crystal, system, method, remark, "⟨ICOHP⟩ of intact O–Y back bonds, before modification, surface O sites taking up 1 added H [eV]", "average O-Y back-bond ICOHP after surface modification (unbroken bonds, surface O with 1 added H) [eV]"
initially bare bixbyite Y2O3(111) surface at an adsorbed HBr coverage of 0.5 nm⁻², 1.94 nm² surface cell, r²SCAN+rVV10, from a provisional projection, -4.43, -2.72